Simulation summary

According to PBEsol, tetragonal Cu$_{3}$Ir$_{3}$V$_{2}$ in P$\bar{4}$m2, tetragonal has a DOS near E$_{F}$ (about ±0.2 eV) of 0.923 states/eV per atom, a near-E$_{F}$ spin polarization of 35.49 % and a maximum site-projected spin moment of 0.806 Bohr magnetons.
According to PBE, rhombohedral V$_{2}$CO in R$\bar{3}$m, rhombohedral (+2% equibiaxial strain in (0001)) has an average volume per atom of 9.6 Å³/atom.
According to PBE+D3(BJ), As8Se9 in R-3m has a calculated E$_{g}$ of 0.00 eV.
According to SevenNet-l3i5 (machine-learned potential), hexagonal PdPtGe in P$\bar{6}$2m, hexagonal has an average volume per atom of 15.8 Å³/atom.